| compound | symmetry | system | theory | remark | surface energy [J/m²] |
|---|---|---|---|---|---|
| orthorhombic NbW5 | Cmmm, orthorhombic | (001) slab | r2SCAN+rVV10 | - | 3.7 |
| monoclinic C2N3Sc8 | C2/m, monoclinic | (100) slab | r2SCAN | - | 0.9 |
| Ag5Te3 | I4/mcm | (312) surface | r2SCAN+rVV10 | - | 0.3 |
| double perovskite Ba2NbO6Yb | - | (311) slab | r2SCAN | may be polar | 1.3 |
| C14 Co2Mg | P63/mmc, hexagonal | (0001) slab | r2SCAN | - | 1.8 |
| orthorhombic BiLaSn | Cmcm, orthorhombic | (150) slab | r2SCAN+rVV10 | - | 0.9 |
| tetragonal C2TaZr | I41/amd, tetragonal | (001) slab | r2SCAN | - | 1.7 |
| 1T-PtS2 | - | (0001) slab | r2SCAN+rVV10 | - | 0.2 |
| triclinic Al3Ca2FO6 | P-1, triclinic | (1-10) slab | r2SCAN+rVV10 | - | 1.0 |
| Ra3TiTa4O15 | Pc | (110) surface | r2SCAN | - | 0.9 |
| Sr2ZnWO6 | I4/m | (100) surface | r2SCAN | - | 1.0 |
| monoclinic Al2O11Te4 | P21/c, monoclinic | (001) slab | r2SCAN | - | 0.7 |
| CuTiPS5 | P-1 | (010) surface | r2SCAN | - | 0.0 |
| Ta2Ni3Si | P63/mmc | (20-23) surface | r2SCAN | - | 2.8 |
| As2TeSe2 | R3m | (11-20) surface | r2SCAN+rVV10 | - | 0.5 |
| orthorhombic C8F4N2 | P212121, orthorhombic | (100) slab | r2SCAN+rVV10 | - | 0.2 |
| monoclinic As2Sc5 | C2/c, monoclinic | (201) slab | r2SCAN | - | 1.2 |
| AgGaSeS | Cc | (20-1) surface | r2SCAN | - | 0.4 |
| orthorhombic Ba4InO8Sb | Cmmm, orthorhombic | (010) slab | r2SCAN | - | 0.6 |
| orthorhombic Si4Y3Zn4 | Immm, orthorhombic | (310) slab | r2SCAN | - | 0.9 |
| RaTi2O5 | Pnma | (100) surface | r2SCAN | - | 0.8 |
| InSnS3 | R-3 | (11-20) surface | r2SCAN+rVV10 | - | 0.3 |
| monoclinic Hg2MgTe3 | Cc, monoclinic | (13-3) slab | r2SCAN | - | 0.2 |
| TiTa6Nb2 | P-3m1 | (11-20) surface | r2SCAN | - | 2.4 |